Calculated properties

Calculations on tetragonal La5As4Sb [I4/mmm] (+1.5% biaxial strain in the (001) plane) with GGA-PBEsol yield a volume of 30 Å³ per atom.
With vdW-DF2, we obtain for hexagonal IrYP [P-6m2] a volume of 20 Å³ per atom.
Calculations on trigonal Mo3W4Nb2 [P-3m1] with GGA-PBEsol yield a volume of 16 Å³ per atom.
Calculations on CoPt6Pd5 [Cmmm] with GGA-PBEsol yield a volume of 14 Å³ per atom.